Computed values

compound  symmetry  case  method  result
NaLiZrMoO<sub>6</sub>  R3, No. 146  -  MACE-MPA-0 (machine-learned potential)  bulk modulus 95 GPa
Bi<sub>4</sub>Sb<sub>2</sub>Te<sub>9</sub>  C2/m, No. 12  -  r2SCAN+D3(BJ)  mean spacing of the layers 10.50 Å
MgCdCl4  P2/c  sheet, 2 layers  LDA  ionization potential 8.12 eV
GeAsSe  -  ultrathin sheet  GGA-PBEsol  lattice constant a 5.032 Å; lattice constant b 10.18 Å; height between the outermost atoms 3.406 Å
MgLu<sub>2</sub>S<sub>4</sub>  I4<sub>1</sub>/amd, No. 141  -  GGA-PBEsol  lattice constant a 7.681 Å; lattice constant c 10.85 Å
NaLiGe<sub>2</sub>Ta<sub>2</sub>O<sub>10</sub>  C2, No. 5  -  GGA-PBE  theoretical band gap 3.45 eV
InGaAsSb  R3m, No. 160  (11-20)-oriented surface, t<sub>film</sub> = 4.3 Å  GGA-PBEsol  ionization potential 5.06 eV
Al<sub>2</sub>Cu  Pmmm, No. 47  (110)-oriented surface, t<sub>film</sub> = 4.3 Å  AM05  density of states within about 0.2 eV of the Fermi level 0.489 states/eV per atom